DFT results

At the harmonic transition-state theory on r²SCAN+rVV10//rev-vdW-DF2 level, the reaction SiH3CH3* → CH3* + SiH3* on Mo/Si-terminated tetragonal MoSi2(110) (remark: the same calculation in rev-vdW-DF2 missed its lab check on barriers) shows a log10 of the rate constant of the forward reaction in s⁻¹ at 200 °C of -1.1, a log10 of the rate constant of the forward reaction in s⁻¹ at 300 °C of 1.2, a log10 of the rate constant of the forward reaction in s⁻¹ at 400 °C of 2.8, a log10 of the backward rate constant in site⁻¹ s⁻¹ at 300 °C and unit coverages of 7.6 and a log10 of the reactive uptake coefficient per gas-surface collision at T = 300 °C of -1.8.